compound, space group, case, theory, remark, hole effective mass (harmonic mean over directions) [m0]
triclinic Li2W2O7, "P-1, #2", "+2% biaxial strain in the (001) plane, other dimensions held", optB88-vdW, doubtful, 5.158
orthorhombic HfZrSi2O8, "Amm2, #38", at 1.5 GPa, PBE+D3(BJ), -, 1.305